Simulation summary

According to r2SCAN, Hf2ZnGe2 [C2/m] has a unscreened plasma energy of free electrons of 2.39 eV, a least unscreened plasma energy over polarisations of 2.02 eV, a lowest plasmon of 17.70 eV, a sunlight absorbed by an opaque piece of 45 %, a daylight through a 10 nm film of 21 % and a width of hyperbolic range of 0.00 eV.